With optB88-vdW, we obtain for TaBiSr₂O₆ (space group R3̄) an atomic volume of 15.0 Å^3/atom.